intermediate in the aqueous oxidation of the Ge-Si bond of GeH2(OH)-SiH3 (a cluster model of SiGe) by H2O2 with F⁻, 3 further explicit waters, etchant at 1 mol/L, its parts already together, multistep oxidation; at this point: with the bond whole by ωB97M-V/SMD//B3LYP-D4 → Ge-Si Wiberg bond order (bond to the leaving group) 0.86, intrinsic atomic orbital charge on the central Ge 0.52 e, intrinsic atomic orbital charge on the leaving Si 0.63 e